Simulation summary

r2SCAN + T-matrix and Boltzmann transport gives a substitutional Mn impurity at the C site in 4H-silicon carbide (4H polytype, quasi-cubic (k) C site, charge +1, 2 unpaired electrons, Mn relaxed off the site, like an interstitial beside a vacancy, no free-carrier scattering, 1e20 defects/cm³, averaged over directions) (remark: this method missed its lab check on dopants that give free carriers; leaves out scattering by the defect's spin or reorientation) a lattice thermal conductivity κL at room temperature in the mass-only approximation for defect scattering of 239 W m-1 K-1.